We ran PET-OMAD-S (machine-learned potential) on Ta9Sn2Pb (C2/m) (-1.2% biaxial strain in the (100) plane) and found that its lowest optical phonon at the zone centre (negative if imaginary) is 38.60 cm⁻¹.
When CuScS2 (No. 122) is calculated with DFT (PBEsol) (remark: without LO-TO splitting), the top optical phonon is 366 cm⁻¹.